## LaGaN₂ (P2₁/c)
PBE results
heat of formation: -0.8 eV per atom